First-principles data

WC predicts that CoPd4 (I4/m, #87) (ferromagnetic order) has a density of electronic states g(E) within roughly 0.4 eV on either side of the Fermi level of 1.324 states/eV per atom, a spin polarization P close to the Fermi level of -45.11 % and a maximum spin magnetic moment on a single atom of 2.158 μB.
DFT (r2SCAN) gives IrGa4Al (I4/mcm, #140) (remark: doubtful: the average over energy may be far from the value at the Fermi level itself, and can even change the other way) a density of electronic states g(E) within roughly 0.4 eV on either side of the Fermi level of 0.339 states/eV per atom.
DFT (r2SCAN) predicts that CrAuTe4 (P2/m, #10) has a density of electronic states g(E) within roughly 0.4 eV on either side of the Fermi level of 0.291 states/eV per atom and a maximum spin magnetic moment on a single atom of 3.123 μB.
DFT (r2SCAN) predicts that U2RuGa8 (P4/mmm, #123) (uniaxial [001] strain of +1.6%) (remark: not the ground state) has a density of electronic states g(E) within roughly 0.4 eV on either side of the Fermi level of 0.526 states/eV per atom and a spin polarization P close to the Fermi level of 19.86 %.
PBEsol+SOC gives CrRhPd6 (P4/mmm, #123) (remark: doubtful) a density of electronic states g(E) within roughly 0.4 eV on either side of the Fermi level of 1.456 states/eV per atom, a maximum spin magnetic moment on a single atom of 2.842 μB and a magnitude of the largest atomic orbital magnetic moment of 0.051 μB.
DFT-PBEsol gives Mg2Sn5S5Se2 (R3m, #160) (-1.6% (10-10) biaxial strain) a density of electronic states g(E) within roughly 0.4 eV on either side of the Fermi level of 0.078 states/eV per atom, an energy difference ΔE with respect to the unstrained lattice of 3.628 meV per atom and an average in-plane stress (σxx + σyy)/2 (tensile > 0) of -1.614 GPa.
BLYP predicts that ordered Ge2.5Si2.5C (Cm, #8) (under uniaxial strain of +2.4% in the [010] direction, other dimensions fixed) has a density of electronic states g(E) within roughly 0.4 eV on either side of the Fermi level of 0.105 states/eV per atom.
DFT-PBEsol predicts that silver bismuth telluride (P4/mmm, #123) has a density of electronic states g(E) within roughly 0.4 eV on either side of the Fermi level of 0.459 states/eV per atom and an energy per atom referenced to the R3m structure of -71.94 meV per atom.
vdW-DF2 gives TaTiVZrS8 (P2/m, #10) a density of electronic states g(E) within roughly 0.4 eV on either side of the Fermi level of 0.359 states/eV per atom, a spin polarization P close to the Fermi level of 50.00 % and a maximum spin magnetic moment on a single atom of 1.680 μB.
DFT-PBEsol predicts that Ag2ZnAlTe4 (C2, #5) has a density of electronic states g(E) within roughly 0.4 eV on either side of the Fermi level of 0.491 states/eV per atom.
DFT-PBEsol gives WV2CN2 (Fmmm) (on the lattice of CrV2CN2) a density of electronic states g(E) within roughly 0.4 eV on either side of the Fermi level of 0.697 states/eV per atom.
hybrid DFT (HSE06) predicts that MnFePtNi (Imm2, #44) (remark: doubtful: it relaxed to a cell whose proportions differ from the given one's by over 8%) has a density of electronic states g(E) within roughly 0.4 eV on either side of the Fermi level of 0.332 states/eV per atom and a maximum spin magnetic moment on a single atom of 4.295 μB.
DFT (r2SCAN) gives Ta5Ga6 (Cmmm, #65) (under 20 GPa) a density of electronic states g(E) within roughly 0.4 eV on either side of the Fermi level of 0.375 states/eV per atom.
BEEF-vdW gives Ti5Ir6Cu (Immm) (on the lattice of Ti5Co6Cu) a density of electronic states g(E) within roughly 0.4 eV on either side of the Fermi level of 0.668 states/eV per atom.
hybrid DFT (HSE06) gives ZrNbAg12Sb2 (I4/mmm) (on the lattice of ZrNbPd12Sb2) a density of electronic states g(E) within roughly 0.4 eV on either side of the Fermi level of 0.429 states/eV per atom.
DFT (r2SCAN) predicts that VAg8 (I4/mmm, #139) (AFM, alternating (110) planes) has a density of electronic states g(E) within roughly 0.4 eV on either side of the Fermi level of 0.478 states/eV per atom and a maximum spin magnetic moment on a single atom of 2.701 μB.
DFT-PBEsol gives MgMnSn (P4/nmm, #129) (AFM, alternating (001) planes) a density of electronic states g(E) within roughly 0.4 eV on either side of the Fermi level of 0.611 states/eV per atom, a maximum spin magnetic moment on a single atom of 2.342 μB and a total energy relative to the ferromagnetically initialized calculation of -12.87 meV per Mn atom.
hybrid DFT (HSE06) gives PbPd6Bi (Cmmm, #65) (ordered, space group P4/mmm) a density of electronic states g(E) within roughly 0.4 eV on either side of the Fermi level of 0.354 states/eV per atom.
DFT (r2SCAN) gives Y4GeBiSe2 (Imma, #74) (under biaxial strain of -3% in the (001) plane, other dimensions fixed) a density of electronic states g(E) within roughly 0.4 eV on either side of the Fermi level of 0.256 states/eV per atom, an energy difference ΔE with respect to the unstrained lattice of 31.00 meV per atom and an average in-plane stress (σxx + σyy)/2 (tensile > 0) of -6.744 GPa.
r2SCAN+rVV10 gives Co3Ni2AgSb6 (R-3, #148) a density of electronic states g(E) within roughly 0.4 eV on either side of the Fermi level of 0.584 states/eV per atom.
DFT-PBEsol gives W6CoMn2Ni3 (P4mm) (on the lattice of Fe6CoMn2Ni3) a density of electronic states g(E) within roughly 0.4 eV on either side of the Fermi level of 0.792 states/eV per atom.
DFT (r2SCAN) predicts that Ti2Mo8AlNi (P-1, #2) (under 9 GPa) has a density of electronic states g(E) within roughly 0.4 eV on either side of the Fermi level of 0.890 states/eV per atom.
N12 gives WMnFeGa (P-42m) a density of electronic states g(E) within roughly 0.4 eV on either side of the Fermi level of 0.511 states/eV per atom and an energy relative to the F-43m ordering of 55.47 meV per atom.
mBEEF predicts that PdCrSe4 (P2/m) (spins alternating (100) planes) has a density of electronic states g(E) within roughly 0.4 eV on either side of the Fermi level of 0.385 states/eV per atom and a maximum spin magnetic moment on a single atom of 3.043 μB.